Q: What does r2SCAN give for TaFeRuZn [F-43m] (remark: metallic, and in good metals electrons carry most of the heat)?
A: The bulk over shear modulus is 2.41, the longitudinal sound speed is 5.02 km/s, the transverse sound speed is 2.59 km/s, the mean sound speed is 2.90 km/s, the Debye temperature is 358 K and the minimum lattice thermal conductivity is 0.98 W/(m K).

Task: estimate the r2SCAN result for Rh₂Zn₃Sn₂ [P6₃/mmc].
Answer: interband ε2 (3 eV) 11 and interband ε2 (5 eV) 8.9